Computed values

Formula; Symmetry; Method; Remark; Result
In4As3PS4; Cm, monoclinic; PET-OMAD-S (machine-learned potential); -; volume 21 Å³/atom
Sr3Fe2CuO8; Pmmm; HSE06; -; largest spin moment on one atom 3.769 μB
CrNi6Sn; P4/mmm, tetragonal; MS0; -; "density of states within about 0.2 eV of the Fermi level 0.755 states/eV per atom; spin polarisation near the Fermi level 7.18 %; largest spin moment on one atom 2.439 μB"
Nb2MoO8; Cmm2, orthorhombic; PET-OMAD-S (machine-learned potential); without LO-TO splitting; top optical phonon 920 cm-1